DFT results

compound	symmetry	system	method	cleaving energy [J/m2]
InGaSeTe	P3m1	sheet, 1 layer	PET-MAD-S 1.6+D3(BJ) (machine-learned potential)	0.3
monoclinic Sb2SSeTe	C2/m	2D sheet, 1 layer	DFT (LDA)	0.2